| crystal | space group | case | method | computed VBM–CBM gap [eV] | measured |
|---|---|---|---|---|---|
| Al2InNP2 | Imm2 | (100) surface plane, t_film = 7.5 Å | HSE12s | 2.5 | - |
| SrS | - | (001)-cut slab, thickness: approx. 15 Å | HSEsol | 3.3 | - |
| V7Ru | I4/mmm | (100) surface, 8.4 Å film | HSE12 | 0.0 | - |
| Sc5GeTe5 | C2/m | (100) surface plane, t_film = 18.1 Å | HISS | 0.0 | - |
| Ga3ZnY | - | (100)-cut slab, approximately 8 Å thick, with Sn on the outermost Ga sites | r²SCAN | 0.0 | - |
| Cu3AgHg2Sn2S4Se4 | P1 | - | HSE | 0.5 | - |
| RuSr2LiO6 | I4/m | - | PBEsol+DMFT | 0.0 | - |
| ZnMg5 | P4/mmm | (110) surface plane, t_film = 4.5 Å | HSE | 0.0 | - |
| Zn4Zr5Sc | P4/mmm | (110) surface plane, t_film = 4.6 Å | HSE | 0.0 | - |
| Mn2AlO6 | P-31m | (10-10) surface, 8.1 Å film | GGA-PBEsol | 0.0 | - |
| BiCuS2 | R-3m | (10-10) surface plane, t_film = 10.8 Å | DFT-LDA | 0.0 | bulk BiCuS2 (Pnma): band gap = 1.65 eV |
| AuCuCs2Br6 | I4/mmm | (100) surface plane, t_film = 3.8 Å | r²SCAN | 0.2 | - |
| Hf2TiVTa4Ge4 | Amm2 | - | PBEsol+DMFT | 0.0 | - |
| KRbS | Pnma | (110) surface plane, t_film = 10.6 Å | DFT-LDA | 1.8 | - |
| Mo2WTaP4 | P3m1 | - | HSE | 0.0 | - |
| Ge2Si3 | C2/c | - | LAK | 1.1 | - |
| Ca2Pd6Sb | C2/m | (001) surface, 12.1 Å film | DFT-LDA | 0.0 | - |
| α-USi2 | - | (100) surface plane, t_film = 7.7 Å | BEEF-vdW | 0.0 | - |
| HfZr2TiN4 | P4mm | (110) surface, 11.2 Å film | MS-PBEl | 0.0 | - |
| La2AgCu | Pmn21 | (100) surface, 7.0 Å film | HISS+SOC | 0.0 | - |
| Ni3Ta | P63/mmc | - | HSE | 0.0 | - |
| HfNb2Si2 | P4/mbm | (100) surface, 10.2 Å film | HISS+SOC | 0.0 | - |
| SrRuGe3 | P63/mmc | (11-20) surface, 12.3 Å film | HSE | 0.0 | - |
| Ru4Y2BCP2 | C2/m | - | optPBE-vdW | 0.0 | - |
| In2GaAlSe6 | C2/c | (010) surface, 8.2 Å film | GW (G0W0 from r²SCAN) | 2.1 | - |
| Zn4S3Te | Cm | - | HSE | 1.3 | - |
| CrHf2N3 | I4/mmm | (001) surface plane, t_film = 13.1 Å | HSEsol | 0.0 | - |
| MgCu2SiS2Se2 | Fmm2 | - | WC | 1.1 | - |
| Zr4S7Se | Cm | - | TASK | 1.7 | - |
| Al4CuNi2Pt | P4mm | (110) surface plane, t_film = 10.3 Å | r²SCAN | 0.0 | - |
| Y4SiSe3 | I4/mmm | (100) surface plane, t_film = 5.7 Å | SG4 | 0.0 | - |
| Rh2NiAl3 | P4/mmm | - | HSE12s | 0.0 | - |